Calculated properties

With r²SCAN+SOC, we obtain for the (0 1 0) surface plane of Ba2Zn2Al (C2/m, no. 12) (t_film = 7.4 Å) (remark: doubtful: it includes the strain energy of another functional's geometry) an E_surf of 0.5 J/m2.
Calculations on the (010) surface of InAlSe2 (Cc) (13.0 Å film) with r2SCAN meta-GGA (remark: doubtful: it includes the strain energy of another functional's geometry) yield an E_surf of 0.2 J/m2.
Calculations on the (0 1 0) surface plane of Sc3Mn2PdGe3 (Amm2, no. 38) (t_film = 5.6 Å) with PBEsol+SOC (remark: not the ground state) yield an E_surf of 2.0 J/m2.
Calculations on the (11-20) surface plane of InGa3N2As2 (R3m, no. 160) (t_film = 3.6 Å) with DFT-LDA (remark: doubtful: it includes the strain energy of another functional's geometry) yield an E_surf of 0.2 J/m2.
With r2SCAN meta-GGA, we obtain for the (1 0 0) surface plane of SrIn5 (Cmmm, no. 65) (t_film = 4.7 Å) an E_surf of 0.5 J/m2.
Calculations on the (1 1 0) surface plane of ordered Nb2W0.5Mo2.5 (P4/mmm, no. 123) (t_film = 9.0 Å) with DFT-LDA (remark: doubtful: it includes the strain energy of another functional's geometry) yield an E_surf of 3.1 J/m2.
With DFT-LDA, we obtain for the (0 0 1) surface plane of Ta10W (C2/m, no. 12) (t_film = 18.5 Å) (remark: doubtful: it includes the strain energy of another functional's geometry) an E_surf of 3.2 J/m2.
Calculations on the (100) surface of CuInTe2 (Pmn21) (11.0 Å film) with DFT-LDA (remark: doubtful: it includes the strain energy of another functional's geometry) yield an E_surf of 0.4 J/m2.
Calculations on the (1 1 0) surface plane of scandium niobate (ScNbO4) (C2/m, no. 12) (t_film = 11.1 Å) with r2SCAN meta-GGA yield an E_surf of 0.8 J/m2.
Calculations on the (001) surface of Ti5MoMn6 (Immm) (12.5 Å film) with PET-OMat-S (machine-learned potential) yield an E_surf of 2.2 J/m2.
Calculations on the (1 1 0) surface plane of Ni5As (C2/m, no. 12) (t_film = 8.1 Å) with DFT (PBEsol) yield an E_surf of 1.8 J/m2.
With r2SCAN meta-GGA, we obtain for the (1 0 0) surface plane of Mg2Cd3Se2Te3 (I-4m2, no. 119) (t_film = 8.9 Å) an E_surf of 0.3 J/m2.
Calculations on the (1 0 0) surface plane of Y4CoAg (C2/c, no. 15) (t_film = 12.2 Å) with vdW-DF-C09 (remark: doubtful: it includes the strain energy of another functional's geometry) yield an E_surf of 1.5 J/m2.
Calculations on the (0 0 1) surface plane of Ti5NbAl6 (Immm, no. 71) (t_film = 11.9 Å) with HSEsol (remark: doubtful: it includes the strain energy of another functional's geometry) yield an E_surf of 1.9 J/m2.
With DFT-LDA, we obtain for the (1 1 0) surface plane of YZrCo2 (P4/mmm, no. 123) (t_film = 6.8 Å) (remark: doubtful: it includes the strain energy of another functional's geometry) an E_surf of 1.7 J/m2.
With optB88-vdW, we obtain for the (001) surface of Nb2VC2 (C2/m) (16.5 Å film) (remark: doubtful: it includes the strain energy of another functional's geometry) an E_surf of 2.8 J/m2.